PBEsol+DMFT gives a substitutional Mo impurity at the Fe site in FeCo7 intermetallic (space group Fm-3m) (1 of 4 replaced) a maximum long-time d-shell magnetic moment in the paramagnetic phase of 2.150 μ_B and a largest instantaneous d-electron local moment of 2.546 μ_B.

PBEsol+DMFT gives Ge substituting for Al in La2FeAlO6 (space group C2/m) (1 in 4) (remark: not the ground state) a maximum long-time d-shell magnetic moment in the paramagnetic phase of 4.718 μ_B and a largest instantaneous d-electron local moment of 4.745 μ_B.